Simulation summary

PBEsol with spin–orbit coupling predicts that ZrTaC2 [R-3m] has a Drude plasma frequency of 6.0 eV, an rms Fermi velocity √⟨v_F²⟩ of 0.76 ×10⁶ m/s, a D(EF) including both spins of 0.29 per eV per atom, an electron-phonon interaction constant λel-ph of 0.52, an electron-phonon coupling parameter for transport of 0.61 and a phonon energy ħω where cumulative λtr(ω) reaches λtr/2 of 27 meV. r2SCAN with spin–orbit coupling gives orthorhombic cadmium diphosphide [Pna21] an undoped conductivity σ divided by scattering time τ at 900 K of 0.00051 ×10¹⁸ per Ω m s.